{"compound": "Cl2Ge3La3", "space_group": "C2/m", "method": "r2SCAN+rVV10", "incompressibility [GPa]": 63}
{"compound": "Bi2Cr3O8", "space_group": "P63mc", "method": "r2SCAN+U", "incompressibility [GPa]": 57}
{"compound": "B6MoNb2", "space_group": "P6/mmm", "method": "r²SCAN", "incompressibility [GPa]": 292}
{"compound": "B2GaIr5Mg2", "space_group": "P4/mbm", "method": "r²SCAN", "incompressibility [GPa]": 237}
{"compound": "Au4CaGa3Sr2", "space_group": "P-4m2", "method": "r²SCAN", "incompressibility [GPa]": 61}
{"compound": "LaMg8Pd4", "space_group": "I4/mmm", "method": "r²SCAN", "incompressibility [GPa]": 71}
{"compound": "AgAuF5", "space_group": "C2/c", "method": "r2SCAN+rVV10", "incompressibility [GPa]": 36}
{"compound": "Ba2Ca2Mg", "space_group": "I4/mmm", "method": "r²SCAN", "incompressibility [GPa]": 15}
{"compound": "Fe3Si5Y2", "space_group": "P4/mnc", "method": "r²SCAN", "incompressibility [GPa]": 140}
{"compound": "Ge2MgRh2Sr", "space_group": "P4mm", "method": "r²SCAN", "incompressibility [GPa]": 66}
{"compound": "BaCaMg2Si2", "space_group": "P-3m1", "method": "r²SCAN", "incompressibility [GPa]": 44}
{"compound": "Ru2Sc3Zr", "space_group": "P4/mmm", "method": "r²SCAN", "incompressibility [GPa]": 104}
{"compound": "Ta4BTe5", "space_group": "C2/m", "method": "r²SCAN", "incompressibility [GPa]": 55}
{"compound": "Al7Pt3", "space_group": "Im-3m", "method": "r²SCAN", "incompressibility [GPa]": 139}
{"compound": "NiGaV3Se8", "space_group": "R3m", "method": "r²SCAN", "incompressibility [GPa]": 59}
{"compound": "BaGa2Se4", "space_group": "Cccm", "method": "r2SCAN+rVV10", "incompressibility [GPa]": 32}